Calculated properties

According to B2GP-PLYP-D3(BJ)//ωB97X-D3(BJ), the process GaCl2(NiPr2)(g) + e⁻ → GaCl2(g) + NiPr2⁺(g, rearranged) + 2e⁻ (remark: not checked against measurements) has a thermochemical threshold E_th(0 K) of 7.85 eV. According to PBE0-D3(BJ)//ωB97X-D3(BJ), the gas-phase dissociative electron attachment e⁻ + AsMe2(NEt2) → AsMe2⁻ + NEt2 (remark: not checked against measurements) has a thermochemical threshold E_th(0 K) of 1.68 eV. At the CCSD(T)//ωB97X-D3(BJ) level, the gas-phase dissociative ionization e⁻ + MoCl3(OEt) → MoCl3⁺ + OEt + 2 e⁻ (remark: not checked against measurements; a structure keeps a stray imaginary mode) shows a thermochemical threshold E_th(0 K) of 12.37 eV. According to r²SCAN-D4//ωB97X-D3(BJ), the gas-phase ion-pair formation e⁻ + La(NHMe)3 → La(NHMe)2⁺ (rearranged) + NHMe⁻ + e⁻ (remark: not checked against measurements) has a thermochemical threshold E_th(0 K) of 7.82 eV. At the B2GP-PLYP-D3(BJ)//ωB97X-D3(BJ) level, the gas-phase dissociative electron attachment e⁻ + Al(OH)(Me-amd)2 → Al(OH)(Me-amd)⁻ + Me-amd (Me-amd: N,N'-dimethylacetamidinato) (remark: not checked against measurements) shows a thermochemical threshold E_th(0 K) of 4.45 eV. At the r²SCAN-D4//ωB97X-D3(BJ) level, the gas-phase ion-pair formation e⁻ + LaPhCl2 → LaPhCl⁺ + Cl⁻ + e⁻ (remark: not checked against measurements) shows a thermochemical threshold E_th(0 K) of 6.98 eV. According to CCSD(T)//ωB97X-D3(BJ), the gas-phase dissociative electron attachment e⁻ + BMe2(CH2Ph) → BMe(CH2Ph) + CH3⁻ (remark: not checked against measurements) has a thermochemical threshold E_th(0 K) of 4.37 eV. At the PBE0-D3(BJ)//ωB97X-D3(BJ) level, the gas-phase dissociative electron attachment e⁻ + Cr(C2Me2)(CO)4 → Cr(C2Me2)(CO)3⁻ + CO (C2Me2: 2-butyne) (remark: not checked against measurements; the double hybrid and the other functionals disagree) shows a thermochemical threshold E_th(0 K) of 0.02 eV. At the r²SCAN-D4//ωB97X-D3(BJ) level, the gas-phase dissociative ionization e⁻ + Mg(SiMe3)Cl → Mg(SiMe3) + Cl⁺ + 2 e⁻ (remark: not checked against measurements) shows a thermochemical threshold E_th(0 K) of 17.86 eV. At the ωB97M-V//ωB97X-D3(BJ) level, the gas-phase dissociative electron attachment e⁻ + W(C2Me2)(CO)5 → W(CO)5⁻ + MeC≡CMe (C2Me2: 2-butyne) (remark: not checked against measurements) shows a thermochemical threshold E_th(0 K) of -0.68 eV. At the PBE0-D3(BJ)//ωB97X-D3(BJ) level, the gas-phase dissociative ionization e⁻ + LaCl2(SMe) → LaCl2 + SMe⁺ (rearranged) + 2 e⁻ (remark: not checked against measurements) shows a thermochemical threshold E_th(0 K) of 11.67 eV. According to B2GP-PLYP-D3(BJ)//ωB97X-D3(BJ), the gas-phase dissociative ionization e⁻ + Zr(NCO)(NMe2)3 → Zr(NCO)(NMe2)2 + NMe2⁺ (rearranged) + 2 e⁻ (remark: not checked against measurements) has a thermochemical threshold E_th(0 K) of 9.70 eV. At the B2GP-PLYP-D3(BJ)//ωB97X-D3(BJ) level, the gas-phase dissociative ionization e⁻ + ScCl3(NMe3) → ScCl2(NMe3)⁺ + Cl + 2 e⁻ (remark: not checked against measurements) shows a thermochemical threshold E_th(0 K) of 11.30 eV. According to PBE0-D3(BJ)//ωB97X-D3(BJ), the gas-phase ion-pair formation e⁻ + As(NMe2)3 → As(NMe2)2⁻ + NMe2⁺ (rearranged) + e⁻ (remark: not checked against measurements) has a thermochemical threshold E_th(0 K) of 7.42 eV. According to PBE0-D3(BJ)//ωB97X-D3(BJ), the gas-phase ion-pair formation e⁻ + V(O)Et3 → VEt3⁺ (rearranged) + O⁻ + e⁻ (remark: not checked against measurements) has a thermochemical threshold E_th(0 K) of 11.11 eV. According to ωB97M-V//ωB97X-D3(BJ), the gas-phase ion-pair formation e⁻ + CrCp(OH) → CrCp⁺ + OH⁻ + e⁻ (remark: not checked against measurements) has a thermochemical threshold E_th(0 K) of 9.00 eV. According to PBE0-D3(BJ)//ωB97X-D3(BJ), the gas-phase dissociative ionization e⁻ + Fe(CO)3(thf) → Fe(CO)3 + THF⁺ + 2 e⁻ (thf: tetrahydrofuran) (remark: not checked against measurements) has a thermochemical threshold E_th(0 K) of 10.06 eV. According to PBE0-D3(BJ)//ωB97X-D3(BJ), e⁻ + MoF5(hmds) → MoF5⁻ + hmds (gas-phase DEA) (hmds: bis(trimethylsilyl)amido) (remark: not checked against measurements) has a thermochemical threshold E_th(0 K) of -0.80 eV. At the r²SCAN-D4//ωB97X-D3(BJ) level, the gas-phase dissociative electron attachment e⁻ + MnCp(CO)2(OH2) → MnCp(CO)2⁻ + H2O (remark: not checked against measurements; the double hybrid and the other functionals disagree) shows a thermochemical threshold E_th(0 K) of -0.90 eV. According to CCSD(T)//ωB97X-D3(BJ), the TaF5⁻ + AsH3 channel of dissociative attachment to TaF5(AsH3) in the gas phase (remark: not checked against measurements) has a thermochemical threshold E_th(0 K) of -0.71 eV. At the ωB97M-V//ωB97X-D3(BJ) level, the gas-phase dissociative ionization e⁻ + W(CO)5(thf) → W(CO)4(thf) + CO⁺ + 2 e⁻ (thf: tetrahydrofuran) (remark: not checked against measurements) shows a thermochemical threshold E_th(0 K) of 15.75 eV. According to ωB97M-V//ωB97X-D3(BJ), the gas-phase dissociative electron attachment e⁻ + Mg(NH2)(NHtBu) → Mg(NH2)⁻ + NHtBu (remark: not checked against measurements) has a thermochemical threshold E_th(0 K) of 2.32 eV. At the r²SCAN-D4//ωB97X-D3(BJ) level, the gas-phase dissociative ionization e⁻ + SbMe2(NEtMe) → SbMe2⁺ + NEtMe + 2 e⁻ (remark: not checked against measurements) shows a thermochemical threshold E_th(0 K) of 9.56 eV. According to B2GP-PLYP-D3(BJ)//ωB97X-D3(BJ), the gas-phase ion-pair formation e⁻ + Ni(OH)(dmap) → Ni(OH)⁻ + dmap⁺ (rearranged) + e⁻ (dmap: 1-dimethylamino-2-propoxo) (remark: not checked against measurements; a ground state's spin is unsure) has a thermochemical threshold E_th(0 K) of 8.04 eV. According to CCSD(T)//ωB97X-D3(BJ), the gas-phase dissociative electron attachment e⁻ + PCl2(OtBu) → PCl2 + OtBu⁻ (remark: not checked against measurements) has a thermochemical threshold E_th(0 K) of 1.87 eV. According to ωB97M-V//ωB97X-D3(BJ), the gas-phase ion-pair formation e⁻ + BBr3(NHMe2) → BBr3⁻ + HNMe2⁺ + e⁻ (remark: not checked against measurements) has a thermochemical threshold E_th(0 K) of 8.88 eV. According to r²SCAN-D4//ωB97X-D3(BJ), the gas-phase ion-pair formation e⁻ + ZnMe(NMe2) → ZnMe⁻ + NMe2⁺ (rearranged) + e⁻ (remark: not checked against measurements) has a thermochemical threshold E_th(0 K) of 8.01 eV. At the ωB97M-V//ωB97X-D3(BJ) level, the gas-phase ion-pair formation e⁻ + PtHMe(cod) → PtMe(cod)⁺ + H⁻ + e⁻ (cod: 1,5-cyclooctadiene) (remark: not checked against measurements) shows a thermochemical threshold E_th(0 K) of 8.64 eV. At the B2GP-PLYP-D3(BJ)//ωB97X-D3(BJ) level, the gas-phase ion-pair formation e⁻ + MoO2(NMe2)2 → MoO2(NMe2)⁻ + NMe2⁺ (rearranged) + e⁻ (remark: not checked against measurements) shows a thermochemical threshold E_th(0 K) of 7.85 eV. According to CCSD(T)//ωB97X-D3(BJ), the gas-phase dissociative ionization e⁻ + ZnEt2(AsH3) → ZnEt2⁺ + AsH3 + 2 e⁻ (remark: not checked against measurements) has a thermochemical threshold E_th(0 K) of 8.31 eV. At the CCSD(T)//ωB97X-D3(BJ) level, the gas-phase dissociative ionization e⁻ + Al(CH2SiMe3)Cl2 → AlCl2 + CH2SiMe3⁺ (rearranged) + 2 e⁻ (remark: not checked against measurements) shows a thermochemical threshold E_th(0 K) of 10.19 eV. At the r²SCAN-D4//ωB97X-D3(BJ) level, the gas-phase dissociative ionization WCl5(py) + e⁻ → WCl4(py) + Cl⁺ + 2 e⁻ (py: pyridine) (remark: not checked against measurements) shows a thermochemical threshold E_th(0 K) of 15.98 eV.